Task: estimate the PET-MAD, by classical dynamics result for cubic perovskite SrNbO3 (temperature: 1600).
Answer: average coefficient of linear thermal expansion between 300 K and 1600 K from MD simulations using a universal machine-learning potential 9.4 ppm/°C

Q: What does PET-OMat, by classical dynamics give for Na2NiGa6Al20O41 (C2/m) (temperature: 1600)?
A: The average coefficient of linear thermal expansion between 300 K and 1600 K from MD simulations using a universal machine-learning potential is 10.8 ppm/°C.